Simulation summary

[ωB97M-V/SMD//B3LYP-D4 with no outer waters] [Zr(C2O4)2(OH)(H2O)3]− in water, dodecahedral, singlet, ligand bound by 4 carboxyl O; ligand, in any protonation state: oxalate: WBI_min(Zr–O_carboxyl) = 0.42, max WBI(Zr–O_carboxyl) = 0.48, Zr–OH Wiberg bond index = 0.85, smallest Zr–O(water) Wiberg bond index (WBI) = 0.27, greatest Zr–O_w Wiberg index among the water ligands = 0.32
[ωB97M-V/SMD//B3LYP-D4 with no outer waters] [Zr(C3H3O4)(OH)(H2O)4]²⁺ dissolved in water, pentagonal bipyramidal, singlet, ligand bound by 2 carboxyl O, protonated at carboxyl O; ligand, in any protonation state: malonate: WBI_min(Zr–O_carboxyl) = 0.39, max WBI(Zr–O_carboxyl) = 0.59, Zr–OH Wiberg bond index = 1.15, smallest Zr–O(water) Wiberg bond index (WBI) = 0.34, greatest Zr–O_w Wiberg index among the water ligands = 0.38